the surface dissociation step CH3C* + * → CH2C* + H* on Al/Rh-terminated RhAl(110) was studied in harmonic transition-state theory on r2SCAN+rVV10//rev-vdW-DF2 (remark: the same calculation in rev-vdW-DF2 missed its lab check on barriers), where its log10 of the forward rate constant in s⁻¹ (200 °C) equals 6.3, its log10 of the forward rate constant in s⁻¹ (300 °C) equals 7.3, its log10 of the forward rate constant in s⁻¹ (400 °C) equals 7.9 and its log10 of the backward rate constant in s⁻¹ (300 °C, per site at unit coverages) equals 6.9.

Within r2SCAN, off-center Ti on the Co site in Co1 Si2 (space group Fm-3m, no. 225) is found to have a relaxation volume (192-site supercell) of 10.7 Å³, a distance from the defect atom to the nearest Si atom of 2.38 Å, a displacement of the Ti defect atom from the center of its site of 0.90 Å and a Bader charge of the Ti defect atom of 1.13 e.

the cleavage of the In–Sb bond by H3PO4 in water for the InCl2(H2O)-SbH2 cluster model of InSb (3 further explicit waters, etchant at 1 mol/L, a path on which the metal first binds the new group) was studied in ωB97M-V/SMD//B3LYP-D4 (remark: this method missed its lab check; includes the metal's uptake of water; the metal may hold too few waters), where its Gibbs energy of the product complex relative to the separated reactants (25 °C) equals 36.4 kJ/mol.

the gas-phase ligand exchange ZrCl4 + SiH2Cl2 → ZrHCl3 + SiHCl3 was studied in ωB97M-V//ωB97X-D3(BJ) (remark: not checked against measurements; the saddle lies below the separated products; a lower saddle may exist), where its activation enthalpy at 298 K (from separated reactants, singlet path) equals 95.8 kJ/mol.

Within HSE06-D3(BJ)//r2SCAN+rVV10 with a ωB97M-V cluster correction, the etch step (*O)3TiF + HF(g) + H2O(g) → (*O)2TiF2···*OH + H2O(g) (HF adding across the Ti-O back bond, with H2O as the proton's relay; Ti in place of the reacting Si atom) on α-cristobalite SiO2(101) with 4.9 single silanols per nm² (1.63 nm² cell) (remark: r2SCAN+rVV10 missed its lab check on barriers; a better way to the gas may need less; a lower adsorbed state, with the proton already passed, may exist) is found to have an overall barrier (largest rise from any state to a later one, desorption included) of 0.82 eV.

outward diffusion of O at the Pt(111) surface (2.1 O atoms/nm², from its most stable site up to 2.15 Å deep to that on the surface) was studied in r2SCAN+rVV10 on rescaled rev-vdW-DF2 geometries, where its overall barrier (without zero-point energy) equals 0.86 eV.

Hf0.5Zr0.5O2 in the tetragonal P42/nmc structure with Y replacing 6.25% of the cations, charge-balanced by vacancies on 1.56% of the O sites (clamped to the polar phase's (001) plane at +1% biaxial strain, in its own lowest orientation, one quasi-random Hf15Zr15Y2O63 cell) was studied in r2SCAN+rVV10 (remark: this method missed its lab check; the tetragonal cell is distorted, and is tetragonal only on average), where its mean static permittivity (at fixed strain) equals 41.9, its static permittivity normal to the film (at fixed strain, with its fourfold axis in the film's plane) equals 50.6, its lowest principal static permittivity (at fixed strain) equals 20.8, its middle principal static permittivity (at fixed strain) equals 34.0 and its highest principal static permittivity (at fixed strain) equals 70.8.

gaseous Te(iPr)2 (name: diisopropyltellurium) was studied in ωB97M-V without VV10//ωB97X-D3(BJ), where its dipole moment equals 1.52 D.

the aqueous cleavage of the Ga-O bond of Ga(OH)2(H2O)-OGa(OH)2(H2O) (a cluster model of Ga2O3) by H2O2 (keeping its O-O bond) (3 further explicit waters, etchant at 1 mol/L, a path on which the metal first binds the new group) was studied in r2SCAN-D4/SMD//B3LYP-D4 (remark: this method missed its lab check; includes the metal's uptake of water; the metal may hold too few waters; forms with a further bridge, which can be much lower, were left out), where its Gibbs energy of the reactant complex relative to the separated reactants (25 °C) equals -13.8 kJ/mol, its Gibbs energy of the first intermediate relative to the separated reactants (with the bond whole and a new group other than water on the metal, 25 °C) equals 1.6 kJ/mol, its Gibbs energy of the second intermediate relative to the separated reactants (with the bond whole and a new group other than water on the metal, 25 °C) equals -14.4 kJ/mol, its Gibbs energy of the third transition state relative to the separated reactants (Ga-O breaks, 25 °C) equals 20.3 kJ/mol and its Gibbs energy of the product complex relative to the separated reactants (25 °C) equals 2.6 kJ/mol.

Within HSE06-D3(BJ)//r2SCAN+rVV10, the reaction [C5H7O2]* + MoOCl4 → Cl* + [C5H7O2]MoOCl3* at a full inhibitor layer of acetylacetone (enol) (bound by Hacac + OH* → C5H7O2* + H2O; 3.6 per nm²) on amorphous Al2O3 film surface with an areal OH density of 7.2/nm² (1.11 nm² cell) (remark: not checked against measurements; a higher saddle may lie on the way; an unconfirmed saddle; one patch of a glass that a learned potential made; the adsorbed precursor is ionized, so this holds only at about one per cell; the slab has a lower form) is found to have an activation barrier (from the adsorbed state) of 3.23 eV.

Within DLPNO-CCSD(T)/CBS//B3LYP-D4 plus ωB97M-V/SMD solvation, the aqueous oxidation of the Si-Si bond of SiH2(SiH3)-SiH3 (a cluster model of silicon) by H2O2 with F⁻ (3 further explicit waters, etchant at 1 mol/L, its parts already together, multistep oxidation) (remark: this method missed its lab check; the change with temperature is unreliable) is found to have a log10 of the Eyring rate per bond in s⁻¹ (80 °C, 1 mol/L of preassociated etchant) of -3.0.

A Rh dopant on an In site in zinc-blende InP was studied in HSE06 (remark: less sure for a partly filled d or f shell; a charge may not be stable), where its transition level above valence band (+2/+1) equals 0.08 eV and its transition level below conduction band (+2/+1) equals 1.33 eV.